- LaCdO2Br in I4mm: DFT-HSE06 calculated band gap 2.58 eV
- Sr3Ti2ZrO9 in P-3m1, -1.2% biaxial strain in the (0001) plane: optB88-vdW calculated band gap 2.18 eV
- LaLu3S4F4 in Imm2: DFT-PBEsol calculated band gap 2.02 eV
- Y3PBi2 in P-3m1: DFT-HSE06 calculated band gap 0.00 eV
- MoAs2 in C2/m, +1.5% uniaxial strain along [001]: DFT-HSE06 calculated band gap 0.00 eV; vs experiment: unstrained MoAs2 (C2/m): band gap 0 eV (a metal, no gap)
- GeS2 in P21/c: DFT (LDA) calculated band gap 1.96 eV; vs experiment: GeS2 (amorphous): optical gap 3.07 eV (298 K, Tauc gap)
- FrCuO2 in Cmcm, orthorhombic: DFT-HSE06 calculated band gap 2.93 eV
- NbNiSn in F-43m, cubic: HSE12s calculated band gap 0.00 eV
- HgPb2Sn2Te5 in Imm2, orthorhombic: HSE12 calculated band gap 0.00 eV
- ZnHf4InC2 in P-6m2, on the lattice of MgHf4InC2: DFT-HSE06 calculated band gap 0.00 eV
- NbCoP in P-62m, hexagonal: DFT-HSE06 calculated band gap 0.00 eV
- zinc blende BeS in F-43m, cubic, -0.75% biaxial strain parallel to (110): DFT (LDA) calculated band gap 2.85 eV; vs experiment: unstrained BeS (F-43m): band gap 5.5 eV
- Ti2AlN MAX phase: r2SCAN+rVV10 calculated band gap 0.00 eV; vs experiment: band gap 0 eV (MAX phase, a metal, no gap)
- SrSnSeO6 in P312, trigonal, at the lattice parameters of CaSnSeO6: MVS calculated band gap 3.71 eV
- Mg4BiSbN6 in Cm: DFT-HSE06 calculated band gap 2.03 eV
- ordered YClI1.5Br0.5 in P1, triclinic: r2SCAN+rVV10 calculated band gap 3.36 eV